DFT results

hexagonal Zr-Sn compound Zr₂Sn (P6₃/mmc, No. 194) by r2SCAN (remark: doubtful) => DOS near EF (about ±0.2 eV) 0.296 states/eV per atom, unscreened plasma energy in the basal plane 1.181 eV, ρλ perpendicular to the c-axis 114.3 10⁻¹⁶ Ω m²
tetragonal SrRu₂GeAs (I4mm, No. 107) by PBEsol => DOS near EF (about ±0.2 eV) 0.508 states/eV per atom, Hill shear modulus 62.61 GPa, Young's modulus (Voigt–Reuss–Hill average) 154.9 GPa, elastic stiffness coefficient c11 206.1 GPa, elastic stiffness coefficient c12 79.76 GPa, elastic stiffness coefficient c13 58.25 GPa
tetragonal W-Cr compound W₃Cr₅ (P4/mmm, No. 123) by AM05+SOC => DOS near EF (about ±0.2 eV) 0.637 states/eV per atom
rhombohedral strontium copper germanide (Sr₂Cu₃Ge) (R3̄m, No. 166) by r2SCAN => DOS near EF (about ±0.2 eV) 0.455 states/eV per atom, direction-averaged Drude plasma frequency 4.838 eV, unscreened plasma energy in the basal plane 4.272 eV, Drude plasma energy ħω_p along the c axis 5.806 eV, ρ × λ (directional average) 13.98 10⁻¹⁶ Ω m², ρλ perpendicular to the c-axis 17.29 10⁻¹⁶ Ω m²